First-principles data

SiH2I2* → SiHI2* + H* on Si-terminated CoSi2(111) with 3.4 EtCp nm⁻² preadsorbed, simulation cell of 1.49 nm² in the surface plane / harmonic transition-state theory on RPBE//rev-vdW-DF2 (remark: the layer has a lower arrangement that the search missed; the barrier may be too low, as DFT didn't follow the whole path) / log10 γ (reaction probability per gas-phase collision with the surface, no blocking by the layer, 300 °C): -26.6